YPO$_{4}$(110) covered by RuO$_{2}$(110)
functional: r2SCAN+rVV10
remark: this method failed a lab check: work of separation
work of separation: 0.94 J/m²

InN(10$\bar{1}$0) covered by body-centered cubic W(110)
functional: r2SCAN+rVV10
remark: this method failed a lab check: work of separation
work of separation: 3.17 J/m²

TiO$_{2}$(101) (rutile type)–Ag(001) interface
functional: r2SCAN+rVV10
remark: this method failed a lab check: a work of adhesion's change between two substrates
work of separation: 0.83 J/m²
work of adhesion (at most twice the metal's surface energy): 0.83 J/m²
contact angle: 111 degrees

orthorhombic perovskite-structured SrHfO$_{3}$(001)–Os(0001) interface
functional: r2SCAN+rVV10
remark: this method failed a lab check: a work of adhesion's change between two substrates
work of separation: 1.79 J/m²
work of adhesion (at most twice the metal's surface energy): 1.79 J/m²
contact angle: 121 degrees